Within r2SCAN, a HfGe53(110) slab (F-43m) is found to have an E_surf of 1.11 J/m^2.